Compound  Space group  Theory  Mean distance between the gallium site and the 6 closest atoms [Å]
ordered ZnGa₀.₅Al₁.₅O₄  Cm  DFT-PBE  2.073
Ge₂GaSb₃Te₄Se₄  Cm  DFT-PBEsol  2.907
scandium indium gallium nitride ScInGaN₃  C2/m  DFT (LDA)  2.189
yttrium gallium aluminum nitride YGa₃Al₂N₆  Cm  DFT-PBE  2.386
scandium gallium nitride Sc₄Ga₃N₇  Cm  DFT-PBEsol  2.173
gallium scandium indium nitride GaSc₄InN₆  C2/m  DFT-PBEsol  2.197
yttrium scandium gallium nitride Y₂Sc₂GaN₅  C2/m  DFT-r2SCAN  2.291
yttrium scandium gallium nitride YSc₂GaN₄  Cm  DFT-PBEsol  2.198